Compound	Case	Functional	Remark	Result
amorphous InGaZnO4 (a-InGaZnO4)	O atom (bonded to 1 In and 2 Zn; to 1 In and 3 Zn without the defect; 3.70 Å from the defect) at an O vacancy (charge 0; the missing O was bonded to 1 Ga and 2 Zn; nearest metals Zn at 1.6 Å, Ga at 1.7 Å, Zn at 1.8 Å, Zn at 2.7 Å and Zn at 3.3 Å)	HSE06 on r²SCAN geometries	such values missed their lab check; a learned potential made the glass	quadrupole coupling C_Q of ¹⁷O 4.93 MHz
amorphous In-Ga-Zn-O (In:Ga:Zn = 1:3:2)	O atom (bonded to 1 In and 2 Ga; 3.87 Å from the defect) at an O vacancy holding two H (charge +2; as one H on metal and a hydroxyl; the missing O was bonded to 1 In, 1 Ga and 2 Zn; nearest metals Ga at 1.7 Å, Zn at 2.1 Å, Zn at 2.3 Å, In at 2.8 Å and Ga at 3.5 Å)	r2SCAN meta-GGA	such values missed their lab check; a learned potential made the glass	quadrupole coupling C_Q of ¹⁷O 4.32 MHz; field-gradient asymmetry η 0.18
amorphous In-Ga-Zn-O (In:Ga:Zn = 4:2:3)	O atom (bonded to 1 In, 1 Ga and 1 Zn; to 1 In, 2 Ga and 1 Zn without the defect; 2.45 Å from the defect) at an O vacancy holding one H (charge +1; as H on metal; the missing O was bonded to 1 In, 1 Ga and 1 Zn; nearest metals Ga at 2.0 Å, Zn at 2.0 Å, In at 2.2 Å, In at 3.2 Å and In at 3.3 Å)	LAK on r²SCAN geometries	such values missed their lab check; a learned potential made the glass; includes a lasting rearrangement of the glass	quadrupole coupling C_Q of ¹⁷O 4.50 MHz
amorphous In-Ga-Zn-O (In:Ga:Zn = 5:1:3)	O atom (bonded to 4 In; to 3 In and 1 Zn without the defect; 3.42 Å from the defect) at interstitial H (charge -1; as a hydroxyl; nearest metals Ga at 2.4 Å, In at 2.4 Å, In at 2.7 Å, Ga at 2.9 Å and In at 2.9 Å)	HSE06 on r²SCAN geometries	such values missed their lab check; a learned potential made the glass; the structure isn't a minimum in HSE06; metals trap two of the electrons, and in HSE06 such forms are almost never as stable as charge +1; includes a lasting rearrangement of the glass	quadrupole coupling C_Q of ¹⁷O -2.11 MHz
amorphous ternary oxide containing indium and gallium in a mole ratio of 1 to 2	O atom (bonded to 3 Ga; 2.44 Å from the defect) at an O vacancy holding two H (charge +2; as one H on metal and a hydroxyl; the missing O was bonded to 4 Ga; nearest metals Ga at 1.8 Å, Ga at 2.0 Å, Ga at 2.2 Å, Ga at 2.2 Å and Ga at 3.3 Å)	r2SCAN meta-GGA	such values missed their lab check; a learned potential made the glass	quadrupole coupling C_Q of ¹⁷O 5.41 MHz; field-gradient asymmetry η 0.12
amorphous In-Zn oxide (In:Zn = 1:3)	O atom (bonded to 1 In and 3 Zn; 3.40 Å from the defect) at an O vacancy holding two H (charge +2; as one H on metal and a hydroxyl; the missing O was bonded to 3 In and 1 Zn; nearest metals Zn at 2.1 Å, In at 2.1 Å, In at 2.2 Å, In at 2.7 Å and Zn at 2.8 Å)	HSE06 on r²SCAN geometries	such values missed their lab check; a learned potential made the glass	quadrupole coupling C_Q of ¹⁷O -1.45 MHz
amorphous In2O3	O atom (bonded to 4 In; 3.93 Å from the defect) at an O vacancy holding two H (charge +2; as one H on metal and a hydroxyl; the missing O was bonded to 4 In; nearest metals In at 2.1 Å, In at 2.5 Å, In at 2.8 Å, In at 2.9 Å and In at 3.5 Å)	HSE06 on r²SCAN geometries	such values missed their lab check; a learned potential made the glass	quadrupole coupling C_Q of ¹⁷O -2.80 MHz
amorphous ternary oxide containing gallium and zinc in a mole ratio of 1 to 5	O atom (bonded to 1 Ga and 3 Zn; 2.75 Å from the defect) at interstitial H (charge -1; as H on metal; nearest metals Zn at 1.6 Å, Zn at 2.7 Å, Zn at 2.8 Å, Zn at 3.0 Å and Zn at 3.2 Å)	LAK on r²SCAN geometries	such values missed their lab check; a learned potential made the glass; usually not the lowest form at this charge; includes a lasting rearrangement of the glass	quadrupole coupling C_Q of ¹⁷O 2.22 MHz
amorphous In-Ga-Zn-O (In:Ga:Zn = 2:1:1)	O atom (bonded to 2 In and 2 Zn at 1.94 to 2.10 Å), defect-free quenched configuration #4	HSE06 on r²SCAN geometries	such values missed their lab check; a learned potential made the glass	quadrupole coupling C_Q of ¹⁷O 1.85 MHz
amorphous In-Ga-Zn oxide (In:Ga:Zn = 5:1:6)	O atom (bonded to 1 In and 3 Zn; 3.86 Å from the defect) at an O vacancy holding one H (charge -1; as H on metal; the missing O was bonded to 1 In and 3 Zn; nearest metals Zn at 1.6 Å, Zn at 1.8 Å, In at 2.0 Å, Zn at 2.2 Å and Zn at 3.1 Å)	r2SCAN meta-GGA	such values missed their lab check; a learned potential made the glass; it may ionize in a larger cell; metals trap two of the electrons, and in HSE06 such forms are almost never as stable as charge +1	quadrupole coupling C_Q of ¹⁷O 1.58 MHz; field-gradient asymmetry η 0.26
amorphous In-Ga-Zn-O (In:Ga:Zn = 2:3:1)	O atom (bonded to 2 Ga; 3.45 Å from the defect) at an O vacancy holding one H (charge -1; as H on metal; the missing O was bonded to 1 In, 2 Ga and 1 Zn; nearest metals Zn at 1.5 Å, Ga at 1.8 Å, Ga at 2.1 Å, Zn at 2.6 Å and In at 3.6 Å)	LAK on r²SCAN geometries	such values missed their lab check; a learned potential made the glass; metals trap two of the electrons, and in HSE06 such forms are almost never as stable as charge +1	quadrupole coupling C_Q of ¹⁷O -4.76 MHz
amorphous In-Ga-Zn-O (In:Ga:Zn = 2:1:2)	O atom (bonded to 1 In, 1 Ga and 1 Zn; 3.24 Å from the defect) at an O vacancy holding one H (charge -1; as H on metal; the missing O was bonded to 2 In, 1 Ga and 1 Zn; nearest metals Zn at 1.9 Å, In at 2.0 Å, In at 2.5 Å, Ga at 2.6 Å and Zn at 3.2 Å)	HSE06 on r²SCAN geometries	such values missed their lab check; a learned potential made the glass; metals trap two of the electrons, and in HSE06 such forms are almost never as stable as charge +1	quadrupole coupling C_Q of ¹⁷O 3.45 MHz
amorphous In-Ga-Zn-O (In:Ga:Zn = 1:4:1)	O atom (bonded to 1 In, 1 Ga and 1 Zn; 3.62 Å from the defect) at an O vacancy (charge +2; the missing O was bonded to 1 In and 2 Ga; nearest metals Ga at 2.6 Å, In at 2.7 Å, Ga at 3.1 Å, Ga at 3.3 Å and Zn at 3.4 Å)	r2SCAN meta-GGA	such values missed their lab check; a learned potential made the glass; includes a lasting rearrangement of the glass	quadrupole coupling C_Q of ¹⁷O 4.67 MHz; field-gradient asymmetry η 0.49
amorphous ternary oxide containing indium and zinc in a mole ratio of 1 to 1	O atom (bonded to 2 In and 2 Zn at 2.01 to 2.31 Å), defect-free quenched configuration #2	r²SCAN with semicore states	such values missed their lab check; a learned potential made the glass	quadrupole coupling C_Q of ¹⁷O 2.99 MHz
amorphous In-Ga-Zn-O (In:Ga:Zn = 2:2:1)	O atom (bonded to 2 In and 1 Zn; 2.39 Å from the defect) at interstitial H (charge +1; as a hydroxyl; nearest metals Ga at 2.4 Å, In at 2.6 Å, In at 2.7 Å, In at 3.0 Å and Ga at 3.3 Å)	HSE06 on r²SCAN geometries	such values missed their lab check; a learned potential made the glass; includes a lasting rearrangement of the glass	quadrupole coupling C_Q of ¹⁷O 6.29 MHz
amorphous In-Ga-Zn oxide (In:Ga:Zn = 1:1:2)	O atom (bonded to 4 Zn; 2.91 Å from the defect) at an O vacancy holding two H (charge +2; as one H on metal and a hydroxyl; the missing O was bonded to 2 In and 2 Zn; nearest metals In at 2.0 Å, Zn at 2.5 Å, In at 2.8 Å, Zn at 3.1 Å and Zn at 3.5 Å)	LAK on r²SCAN geometries	such values missed their lab check; a learned potential made the glass; the sign means little, as η is near 1	quadrupole coupling C_Q of ¹⁷O -2.42 MHz
amorphous In-Ga-Zn-O (In:Ga:Zn = 10:1:1)	O atom (bonded to 3 In; 2.63 Å from the defect) at interstitial H (charge -1; as H on metal; nearest metals In at 1.8 Å, In at 2.1 Å, In at 2.8 Å, In at 2.8 Å and In at 2.8 Å)	r2SCAN meta-GGA	such values missed their lab check; a learned potential made the glass; usually not the lowest form at this charge; the sign means little, as η is near 1	quadrupole coupling C_Q of ¹⁷O -4.59 MHz; field-gradient asymmetry η 0.98
amorphous In-Ga-Zn-O (In:Ga:Zn = 1:1:4)	O atom (bonded to 1 In and 3 Zn at 1.96 to 2.11 Å) (the lower in coupling of 2 such), defect-free quenched configuration #4	HSE06 on r²SCAN geometries	such values missed their lab check; a learned potential made the glass; the sign means little, as η is near 1	quadrupole coupling C_Q of ¹⁷O -2.42 MHz
amorphous In-Ga-Zn oxide (In:Ga:Zn = 1:2:1)	O atom (bonded to 1 In and 2 Zn at 1.87 to 2.06 Å), defect-free, quenched sample 4	r²SCAN with semicore states	such values missed their lab check; a learned potential made the glass	quadrupole coupling C_Q of ¹⁷O 4.28 MHz
amorphous ternary oxide containing indium and zinc in a mole ratio of 1 to 2	O atom (bonded to 3 In and 1 Zn; 2.97 Å from the defect) at interstitial H (charge +1; as a hydroxyl; nearest metals Zn at 2.5 Å, In at 2.5 Å, In at 2.7 Å, In at 2.7 Å and In at 2.8 Å)	HSE06 on r²SCAN geometries	such values missed their lab check; a learned potential made the glass	quadrupole coupling C_Q of ¹⁷O 2.73 MHz
amorphous In-Ga-Zn-O (In:Ga:Zn = 3:1:1)	O atom (neighbours Ga at 1.83 Å (which has 4 O), Zn at 1.86 Å (4 O), In at 2.04 Å (5 O); 3.11 Å from the defect) at an O vacancy (charge 0; the missing O was bonded to 1 In and 3 Zn; nearest metals In at 1.2 Å, Zn at 2.0 Å, Zn at 2.4 Å, Zn at 2.8 Å and Zn at 3.3 Å)	HSE06 on r²SCAN geometries	such values missed their lab check; a learned potential made the glass	quadrupole coupling C_Q of ¹⁷O 5.33 MHz; field-gradient asymmetry η 0.27
amorphous In-Ga oxide (In:Ga = 3:1)	O atom (bonded to 3 In; 3.71 Å from the defect) at interstitial H (charge -1; as a hydroxyl; nearest metals In at 2.7 Å, In at 2.7 Å, In at 2.7 Å, In at 2.8 Å and In at 2.9 Å)	r2SCAN meta-GGA	such values missed their lab check; a learned potential made the glass; it may ionize in a larger cell; metals trap two of the electrons, and in HSE06 such forms are almost never as stable as charge +1	quadrupole coupling C_Q of ¹⁷O 4.81 MHz; field-gradient asymmetry η 0.53
amorphous In-Ga-Zn-O (In:Ga:Zn = 3:1:2)	O atom (bonded to 1 In and 2 Ga; 2.89 Å from the defect) at an O vacancy (charge 0; the missing O was bonded to 1 In, 1 Ga and 2 Zn; nearest metals Ga at 1.7 Å, Zn at 1.8 Å, Zn at 1.9 Å, In at 2.6 Å and Ga at 3.3 Å)	LAK on r²SCAN geometries	such values missed their lab check; a learned potential made the glass	quadrupole coupling C_Q of ¹⁷O 5.57 MHz
amorphous In-Ga-Zn oxide (In:Ga:Zn = 3:2:1)	O atom (bonded to 2 In, 1 Ga and 1 Zn at 1.88 to 2.27 Å), defect-free, quenched sample 2	LAK on r²SCAN geometries	such values missed their lab check; a learned potential made the glass	quadrupole coupling C_Q of ¹⁷O 4.40 MHz
amorphous In-Ga oxide (In:Ga = 1:1)	O atom (bonded to 3 In and 1 Ga; 3.20 Å from the defect) at an O vacancy (charge 0; the missing O was bonded to 1 In and 2 Ga; nearest metals Ga at 1.5 Å, Ga at 1.6 Å, In at 2.3 Å, In at 3.5 Å and Ga at 3.6 Å)	r2SCAN meta-GGA	such values missed their lab check; a learned potential made the glass; includes a lasting rearrangement of the glass; the sign means little, as η is near 1	quadrupole coupling C_Q of ¹⁷O 2.27 MHz; field-gradient asymmetry η 0.99
amorphous In-Ga-Zn oxide (In:Ga:Zn = 1:3:6)	O atom (bonded to 1 In, 1 Ga and 1 Zn; 3.27 Å from the defect) at an O vacancy holding two H (charge +2; as one H on metal and a hydroxyl; the missing O was bonded to 1 In, 1 Ga and 1 Zn; nearest metals Ga at 2.1 Å, Zn at 2.5 Å, In at 2.7 Å, Zn at 3.3 Å and Ga at 3.5 Å)	HSE06 on r²SCAN geometries	such values missed their lab check; a learned potential made the glass	quadrupole coupling C_Q of ¹⁷O 5.29 MHz
amorphous Ga2O3 (a-Ga2O3)	O atom (bonded to 3 Ga; 2.77 Å from the defect) at an O vacancy (charge 0; the missing O was bonded to 3 Ga; nearest metals Ga at 1.4 Å, Ga at 1.6 Å, Ga at 2.1 Å, Ga at 3.0 Å and Ga at 3.4 Å)	HSE06 on r²SCAN geometries	such values missed their lab check; a learned potential made the glass	quadrupole coupling C_Q of ¹⁷O 6.80 MHz